First-principles data

According to TPSS, MnAl (Pm-3m) (+1% biaxial strain in the (111) plane) has a total magnetic moment per atom of 1.55 Bohr magnetons per atom. At the r²SCAN level, Mn$_2$RuC$_6$N$_6$ (P$\bar{3}$1m) (remark: not the ground state) shows a total magnetic moment per atom of 0.67 Bohr magnetons per atom. According to PBEsol+SOC, FeGa (Cmcm) (remark: not the ground state) has a total magnetic moment per atom of 0.95 Bohr magnetons per atom. At the PBEsol+D3(BJ) level, CuF$_3$ (C2/m) (-2.4% (001) biaxial strain, out-of-plane dimension fixed) shows a total magnetic moment per atom of 0.50 Bohr magnetons per atom. At the optB88-vdW level, La$_3$MoO$_6$ (R$\bar{3}$) (remark: not the ground state) shows a total magnetic moment per atom of 0.20 Bohr magnetons per atom. According to r2SCAN+rVV10, MnGa (Cmcm) has a total magnetic moment per atom of 1.66 Bohr magnetons per atom. At the rVV10 level, TiPt$_2$Se$_4$Te$_2$ (P$\bar{3}$m1) (ε_[11$\bar{2}$0] = -2%, uniaxial) shows a total magnetic moment per atom of 0.03 Bohr magnetons per atom. According to r²SCAN, MnCo$_2$ (Fd$\bar{3}$m) has a total magnetic moment per atom of 2.48 Bohr magnetons per atom. According to r²SCAN, Sm$_3$CoSn (Pm$\bar{3}$m) (keeping the La$_3$CoSn lattice) (remark: doubtful) has a total magnetic moment per atom of 3.40 Bohr magnetons per atom. At the r²SCAN level, La$_2$Cr$_2$O$_3$Se$_2$ (I4/mmm) (keeping the La$_2$Cr$_2$O$_3$S$_2$ lattice) shows a total magnetic moment per atom of 0.89 Bohr magnetons per atom. At the WC level, ErSF (P4/nmm) (remark: not the ground state) shows a total magnetic moment per atom of 0.99 Bohr magnetons per atom. According to SOGGA, Fe$_5$S$_4$ (I4/m) has a total magnetic moment per atom of 0.48 Bohr magnetons per atom. At the OFR2 level, Cr$_2$Pt$_3$ (I4/mmm) (remark: doubtful) shows a total magnetic moment per atom of 0.36 Bohr magnetons per atom. At the LDA level, Cs2VI3F (Immm) (+1% uniaxial strain along [010]) shows a total magnetic moment per atom of 0.43 Bohr magnetons per atom. According to PBEsol+SOC, VCrIr$_3$Co$_3$ (P$\bar{6}$m2) (remark: doubtful: the run may have ended in a false, metastable or unconverged electronic or spin state) has a total magnetic moment per atom of 0.03 Bohr magnetons per atom. According to GGA-PBEsol, Fe$_3$CoPt$_2$ (P4/mmm) has a total magnetic moment per atom of 1.81 Bohr magnetons per atom. According to HSE, Co2GaGe (Fm-3m) (+4.5% biaxial strain in the (001) plane) has a total magnetic moment per atom of 0.48 Bohr magnetons per atom. At the SCAN level, FeRh2In (P4/mmm) shows a total magnetic moment per atom of 1.16 Bohr magnetons per atom. At the BLYP level, FeNiZn$_2$ (P4/mmm) shows a total magnetic moment per atom of 0.56 Bohr magnetons per atom. At the HSE level, ordered MnS$_{0.75}$Te$_{0.25}$ (Cm) (remark: not the ground state) shows a total magnetic moment per atom of 2.50 Bohr magnetons per atom. At the HSE level, L12 FePd$_3$ (biaxially strained by +4.5% in the (110) plane) shows a total magnetic moment per atom of 1.14 Bohr magnetons per atom. Experimentally, unstrained FePd3 (Cu3Au type, Pm-3m) has a saturation moment per atom of 1.09 μB (0 K, ordered state). According to PBEsol+SOC, La$_6$MnZnN$_2$ (I4/mmm) has a total magnetic moment per atom of 0.35 Bohr magnetons per atom. According to HSE, CrFeIr$_2$ (I$\bar{4}$m2) has a total magnetic moment per atom of 1.48 Bohr magnetons per atom. At the HSE06+D3(BJ) level, TaMoS$_3$Te (P3m1) (biaxially strained by -2% in the (0001) plane) (remark: doubtful: the run may have ended in a false, metastable or unconverged electronic or spin state) shows a total magnetic moment per atom of 0.00 Bohr magnetons per atom. At the r²SCAN level, intermetallic Ti6CoCuRh4 (No. 139) (remark: doubtful) shows a total magnetic moment per atom of 0.13 Bohr magnetons per atom. At the PBEsol+SOC level, CaHgNi$_4$ (F$\bar{4}$3m) shows a total magnetic moment per atom of 0.03 Bohr magnetons per atom. At the r2SCAN+rVV10 level, Mn2Fe4Al3In3 (I4/mmm) shows a total magnetic moment per atom of 1.38 Bohr magnetons per atom. According to GGA-PBEsol, CoNi$_2$ (I4/mmm) (biaxially strained by -0.5% in the (001) plane) has a total magnetic moment per atom of 0.99 Bohr magnetons per atom. According to r2SCAN+rVV10, InGaV$_2$As$_4$ (Amm2) has a total magnetic moment per atom of 0.50 Bohr magnetons per atom. According to LDA (VWN), VAu (P4/nmm) (under 8 GPa pressure) has a total magnetic moment per atom of 0.09 Bohr magnetons per atom. At the LDA (VWN) level, W$_3$Fe$_5$ (P4/mmm) (under 4.5 GPa pressure) shows a total magnetic moment per atom of 1.11 Bohr magnetons per atom. According to r²SCAN, V$_2$Ru$_2$PtAu$_3$ (Fmmm) (remark: doubtful) has a total magnetic moment per atom of 0.17 Bohr magnetons per atom.